## Si (Fd-3m) with Bi on 1.56% of the Si sites (7.7×10²⁰ cm⁻³), periodic array of neutral dopants, at the undoped r2SCAN lattice, no spin-orbit coupling
TASK on r2SCAN geometries results
remark: the same calculation in HSE06 missed its lab check
calculated doped-minus-undoped band gap difference using the host-like band edges: -0.089 eV

## Nb-doped ZnO (P63mc, 2.78% of Zn sites substituted, 1.2×10²¹ cm⁻³), periodic array of neutral dopants, at the undoped r2SCAN lattice, site symmetry m, no spin-orbit coupling
DFT (r2SCAN) results
remark: the same calculation in HSE06 missed its lab check; another form is close in energy, and other methods may prefer it; dopant states pin the Fermi level, so the carrier count is an estimate
calculated doped-minus-undoped band gap difference using the host-like band edges: 0.003 eV

## hexagonal ZnO (P63mc) in which F substitutes for 2.08% of the O (dopant concentration 8.8×10²⁰ cm⁻³), without spin-orbit coupling, periodic arrangement of neutral dopant atoms, undoped bulk r2SCAN cell dimensions
TASK on r2SCAN geometries results
remark: the same calculation in HSE06 missed its lab check
calculated doped-minus-undoped band gap difference using the host-like band edges: -0.067 eV

## Sn-doped Si3Ge (P-4m2, 1.5×10²¹ cm⁻³, 4.17% of Si sites substituted), ordered alloy, periodic array of neutral dopants, site beside 2 Si and 2 Ge, at the undoped r2SCAN lattice, site symmetry mm2, no spin-orbit coupling
TASK on r2SCAN geometries results
remark: the same calculation in HSE06 missed its lab check; another form is close in energy, and other methods may prefer it
calculated doped-minus-undoped band gap difference using the host-like band edges: -0.066 eV

## SiC (polytype 3C, space group F-43m, dopant Ga, Si-site dopant occupancy 3.12%, concentration 1.5×10²¹ cm⁻³), without spin-orbit coupling, periodic arrangement of neutral dopant atoms, undoped bulk r2SCAN cell dimensions
LAK on r2SCAN geometries results
remark: the same calculation in HSE06 missed its lab check
calculated doped-minus-undoped band gap difference using the host-like band edges: -0.041 eV

## c-Ge (Fd-3m) at a substitutional Al doping level of 8.1×10²⁰ cm⁻³ (atomic fraction 1.85%), periodically repeated neutral dopants, lattice constants fixed at the undoped r2SCAN values, no SOC, L-point conduction band edge
TASK on r2SCAN geometries results
remark: the same calculation in HSE06 missed its lab check; the band edge that is followed isn't the host's outermost in this method
calculated doped-minus-undoped band gap difference using the host-like band edges: -0.013 eV

## F-43m InAs containing 5.6×10²⁰ cm⁻³ of Si_In defects (3.12% of In sites), neutral dopants in a periodic supercell, lattice constants fixed at the undoped r2SCAN+rVV10 values, without SOC
LAK on r2SCAN geometries results
remark: the same calculation in HSE06 missed its lab check
calculated doped-minus-undoped band gap difference using the host-like band edges: -0.081 eV

## F-43m GaAs containing 6.9×10²⁰ cm⁻³ of Zn_Ga defects (3.12% of Ga sites), without spin-orbit coupling, periodic arrangement of neutral dopant atoms, undoped bulk r2SCAN cell dimensions
DFT (r2SCAN) results
remark: the same calculation in HSE06 missed its lab check
calculated doped-minus-undoped band gap difference using the host-like band edges: -0.014 eV

## Si (Fd-3m) with Ge on 0.463% of the Si sites (2.3×10²⁰ cm⁻³), periodic array of neutral dopants, at the undoped r2SCAN lattice, no spin-orbit coupling
DFT (r2SCAN) results
remark: the same calculation in HSE06 missed its lab check; the relaxation didn't fully converge
calculated doped-minus-undoped band gap difference using the host-like band edges: -0.001 eV

## H-doped ZnO (P63mc, 2.78% of O sites substituted, 1.2×10²¹ cm⁻³), neutral dopants in a periodic supercell, lattice constants fixed at the undoped r2SCAN values, 3m site symmetry, without SOC
HSE06 on r2SCAN geometries results
remark: this method missed its lab check; another form is close in energy, and other methods may prefer it
calculated doped-minus-undoped band gap difference using the host-like band edges: 0.112 eV

## R3m-structured InGaZnO4 with 7.7×10²⁰ Ge atoms per cubic centimeter in place of 6.25% of its In atoms, non-SOC calculation, crystal with distinct Ga and Zn layers, ordered array of charge-neutral dopants, undoped lattice constants from r2SCAN
LAK on r2SCAN geometries results
remark: the same calculation in HSE06 missed its lab check
calculated doped-minus-undoped band gap difference using the host-like band edges: -0.101 eV

## Cd-substituted InP (F-43m, In-site dopant fraction 6.25%, dopant concentration 1.2×10²¹ cm⁻³), neutral dopants in a periodic supercell, lattice constants fixed at the undoped r2SCAN+rVV10 values, without SOC
LAK on r2SCAN geometries results
remark: the same calculation in HSE06 missed its lab check
calculated doped-minus-undoped band gap difference using the host-like band edges: -0.023 eV

## c-Ge (Fd-3m) at a substitutional Sb doping level of 6.8×10²⁰ cm⁻³ (atomic fraction 1.56%), periodically repeated neutral dopants, lattice constants fixed at the undoped r2SCAN values, no SOC, L-point conduction band edge
LAK on r2SCAN geometries results
remark: the same calculation in HSE06 missed its lab check
calculated doped-minus-undoped band gap difference using the host-like band edges: -0.008 eV

## Lu-doped ZnO (P63mc, 2.78% of Zn sites substituted, 1.2×10²¹ cm⁻³), without spin-orbit coupling, periodic arrangement of neutral dopant atoms, undoped bulk r2SCAN cell dimensions
DFT (r2SCAN) results
remark: the same calculation in HSE06 missed its lab check
calculated doped-minus-undoped band gap difference using the host-like band edges: 0.021 eV

## c-Si (Fd-3m) at a substitutional Tl doping level of 7.7×10²⁰ cm⁻³ (atomic fraction 1.56%), without spin-orbit coupling, periodic arrangement of neutral dopant atoms, undoped bulk r2SCAN cell dimensions
DFT (r2SCAN) results
remark: the same calculation in HSE06 missed its lab check
calculated doped-minus-undoped band gap difference using the host-like band edges: -0.187 eV

## F-43m SiGe containing 7.3×10²⁰ cm⁻³ of Sn_Ge defects (3.12% of Ge sites), neutral dopants arranged periodically in an ordered alloy, fixed undoped r2SCAN cell, without spin-orbit interaction
DFT (r2SCAN) results
remark: the same calculation in HSE06 missed its lab check
calculated doped-minus-undoped band gap difference using the host-like band edges: -0.023 eV

## 4H-SiC (P63mc) with Ge on 6.25% of the Si sites (3.0×10²¹ cm⁻³), periodic array of neutral dopants, site beside 4 C (hexagonal), at the undoped r2SCAN lattice, site symmetry 3m, no spin-orbit coupling
LAK on r2SCAN geometries results
remark: the same calculation in HSE06 missed its lab check; another form is close in energy, and other methods may prefer it; other states lie between the host-like edges
calculated doped-minus-undoped band gap difference using the host-like band edges: 0.030 eV

## 4H-SiC:Ge (P63mc, [Ge] = 1.3×10²¹ cm⁻³, 2.78% of Si sites), neutral impurity under periodic boundary conditions, hexagonal-layer site surrounded by 4 C, site-symmetry group 3m, cell held at the undoped r2SCAN lattice, without spin-orbit coupling
DFT (r2SCAN) results
remark: the same calculation in HSE06 missed its lab check; another form is close in energy, and other methods may prefer it
calculated doped-minus-undoped band gap difference using the host-like band edges: 0.013 eV

## 2H-WSe2 (space group P63/mmc) with Ta replacing 4.17% of the W atoms (6.7×10²⁰ cm⁻³), layered bulk, periodic dopants (q = 0), undoped r2SCAN+rVV10 cell, w/o SOC
r2SCAN on r2SCAN+rVV10 geometries results
remark: the same calculation in HSE06 missed its lab check
calculated doped-minus-undoped band gap difference using the host-like band edges: -0.034 eV

## Ta-doped 2H-MoSe2 (P63/mmc, 12.5% of Mo sites substituted, 2.0×10²¹ cm⁻³), layered bulk, periodic dopants (q = 0), undoped r2SCAN+rVV10 cell, w/o SOC
r2SCAN on r2SCAN+rVV10 geometries results
remark: the same calculation in HSE06 missed its lab check
calculated doped-minus-undoped band gap difference using the host-like band edges: -0.081 eV

## cubic In2O3 (Ia-3) doped with 1.9×10²¹ cm⁻³ H (4.17% of the O sites), without spin-orbit coupling, periodic arrangement of neutral dopant atoms, undoped bulk r2SCAN cell dimensions
LAK on r2SCAN geometries results
remark: the same calculation in HSE06 missed its lab check
calculated doped-minus-undoped band gap difference using the host-like band edges: 0.462 eV

## SnO2 (P42/mnm) with Nb on 2.08% of the Sn sites (5.7×10²⁰ cm⁻³), periodic array of neutral dopants, at the undoped r2SCAN lattice, no spin-orbit coupling
DFT (r2SCAN) results
remark: the same calculation in HSE06 missed its lab check; dopant states pin the Fermi level, so the carrier count is an estimate
calculated doped-minus-undoped band gap difference using the host-like band edges: 0.065 eV

## Si (Fd-3m) with Sb on 0.781% of the Si sites (3.9×10²⁰ cm⁻³), periodic array of neutral dopants, at the undoped r2SCAN lattice, no spin-orbit coupling
HSE06 on r2SCAN geometries results
remark: this method missed its lab check
calculated doped-minus-undoped band gap difference using the host-like band edges: -0.024 eV

## B-doped ZnO (P63mc, 2.78% of Zn sites substituted, 1.2×10²¹ cm⁻³), without spin-orbit coupling, periodic arrangement of neutral dopant atoms, undoped bulk r2SCAN cell dimensions
HSE06 on r2SCAN geometries results
remark: this method missed its lab check
calculated doped-minus-undoped band gap difference using the host-like band edges: -0.168 eV

## GaAs (F-43m) with Be on 3.12% of the Ga sites (6.9×10²⁰ cm⁻³), periodic array of neutral dopants, at the undoped r2SCAN lattice, no spin-orbit coupling
HSE06 on r2SCAN geometries results
remark: this method missed its lab check
calculated doped-minus-undoped band gap difference using the host-like band edges: 0.002 eV

## F-43m SiGe containing 7.3×10²⁰ cm⁻³ of Pb_Si defects (3.12% of Si sites), neutral dopants arranged periodically in an ordered alloy, fixed undoped r2SCAN cell, without spin-orbit interaction
HSE06 on r2SCAN geometries results
remark: this method missed its lab check
calculated doped-minus-undoped band gap difference using the host-like band edges: -0.069 eV

## Ga-doped ZnO (P63mc, 6.25% of Zn sites substituted, 2.6×10²¹ cm⁻³), without spin-orbit coupling, periodic arrangement of neutral dopant atoms, undoped bulk r2SCAN cell dimensions
TASK on r2SCAN geometries results
remark: the same calculation in HSE06 missed its lab check
calculated doped-minus-undoped band gap difference using the host-like band edges: -0.273 eV

## Pb-substituted SiGe (F-43m, Ge-site dopant fraction 6.25%, dopant concentration 1.5×10²¹ cm⁻³), neutral dopants arranged periodically in an ordered alloy, fixed undoped r2SCAN cell, without spin-orbit interaction
HSE06 on r2SCAN geometries results
remark: this method missed its lab check; other states lie between the host-like edges
calculated doped-minus-undoped band gap difference using the host-like band edges: -0.095 eV

## GaAs (F-43m) with Se on 3.7% of the As sites (8.1×10²⁰ cm⁻³), periodic array of neutral dopants, at the undoped r2SCAN lattice, no spin-orbit coupling
TASK on r2SCAN geometries results
remark: the same calculation in HSE06 missed its lab check
calculated doped-minus-undoped band gap difference using the host-like band edges: -0.073 eV

## Se-doped GaN (P63mc, 2.78% of N sites substituted, 1.2×10²¹ cm⁻³), without spin-orbit coupling, periodic arrangement of neutral dopant atoms, undoped bulk r2SCAN cell dimensions
TASK on r2SCAN geometries results
remark: the same calculation in HSE06 missed its lab check
calculated doped-minus-undoped band gap difference using the host-like band edges: -0.053 eV

## Nb-doped 2H-WSe2 (P63/mmc, 12.5% of W sites substituted, 2.0×10²¹ cm⁻³), layered bulk, periodic dopants (q = 0), undoped r2SCAN+rVV10 cell, w/o SOC
r2SCAN on r2SCAN+rVV10 geometries results
remark: the same calculation in HSE06 missed its lab check
calculated doped-minus-undoped band gap difference using the host-like band edges: -0.086 eV

## GaAs (F-43m) with C on 3.7% of the As sites (8.1×10²⁰ cm⁻³), periodic array of neutral dopants, at the undoped r2SCAN lattice, no spin-orbit coupling
DFT (r2SCAN) results
remark: the same calculation in HSE06 missed its lab check
calculated doped-minus-undoped band gap difference using the host-like band edges: -0.231 eV